First-principles data

DFT-r2SCAN predicts that TiKS<sub>2</sub> (R3m) has an absorption cross section per unit volume of a small sphere in water from 400 to 700 nm of 3.5 μm²/μm³ and an absorption cross section per unit volume of a small sphere in water from 700 to 1350 nm of 11 μm²/μm³.